{"formula": "Zn2TeCl2", "sg": "P2_12_12_1, #19", "xc": "HSE06 hybrid DFT", "calculated least direct gap [eV]": 3.65}